Simulation summary

NiAl (CsCl prototype), Σ5 (210)[001] symmetric tilt GB, Co on Ni site, solute on the Ni site 0.3 Å away from the interface plane, boundary area of 0.73 nm² per solute atom by r2SCAN (remark: not checked against measurements) → solute segregation energy, referenced to a substitutional site in bulk NiAl (negative values favour segregation) 0.22 eV